{"compound": "YAgCuGa", "space_group": "F-43m", "method": "PBEsol", "volume [Å^3/atom]": 17.6}
{"compound": "NiPd₂WGe₂", "space_group": "P-4m2", "system": "at 12 GPa", "method": "PBEsol", "volume [Å^3/atom]": 13.8}
{"compound": "Ni₇Rh₃", "space_group": "C2/m", "system": "(100) in-plane biaxial strain of +2%", "method": "MACE-MPA-0 (machine-learned potential)", "E_strain [meV atom⁻¹]": 11.32, "average in-plane stress (σxx + σyy)/2 (tensile > 0) [GPa]": 7.312}
{"compound": "CrLi₂Br₄", "space_group": "C2/m", "system": "(010) in-plane biaxial strain of -0.8%", "method": "PBEsol", "remark": "doubtful: the gap is so narrow that the bands may be inverted", "conduction-band effective mass [m_e]": 1.02}